Calculated properties

At the one-shot HSE06 on r2SCAN+rVV10 orbitals and geometries level, a slab model of the orthorhombic Pca21 ZrO2 (100) surface (free-standing, 6 cation layers) (clean 1×2 slab, polar direction c, 1 V_O and 2 substitutional Al on Zr sites per 51 Å² cell, dopants in cation layer 2 (surface = 1)) (remark: the same calculation in r2SCAN+rVV10 missed its lab check; the doped film is only metastable; includes the doped film's leaving its phase with the dopants in the middle) shows a segregation energy from the film's middle (negative if favorable) of 0.205 eV per Al.
At the one-shot HSE06 on r2SCAN+rVV10 orbitals and geometries level, an unsupported 6-cation-layer HfO2 (101) slab cleaved from the tetragonal P42/nmc phase (indexed on a 3.6 × 3.6 × 5.2 Å cell, bare, doped with 1 Al for Hf and 1 interstitial H per 45 Å² cell, dopants in the second cation layer) (remark: the same calculation in r2SCAN+rVV10 missed its lab check; the doped film is only metastable; the doped film is only metastable with the dopants in the middle) shows a segregation energy from the film's middle (negative if favorable) of -0.432 eV per Al.